ωB97M-V/SMD//B3LYP-D4 predicts that the first intermediate in the aqueous oxidation of the Ge-Si bond of Ge(SiH3)(OH)2-SiH3 (a cluster model of SiGe) by HO2⁻ (2 further explicit waters, etchant at 1 mol/L, multistep oxidation; at this point: with the bond whole) has a Wiberg index of the scissile Ge–Si bond to the leaving group of 0.57, a central Ge atomic charge (IAO) of 0.63 e and an intrinsic atomic orbital (IAO) charge of the departing silicon of 0.76 e.

ωB97M-V/SMD//B3LYP-D4 predicts that the Ge(SiH3)2(OH)-SiH3 SiGe cluster at the second transition state of aqueous H2O2 oxidation of its Ge-Si bond (3 further explicit waters, etchant at 1 mol/L, multistep oxidation; at this point: H transfer) has a Wiberg index of the scissile Ge–Si bond to the leaving group of 0.90, a central Ge atomic charge (IAO) of 0.23 e and an intrinsic atomic orbital (IAO) charge of the departing silicon of 0.59 e.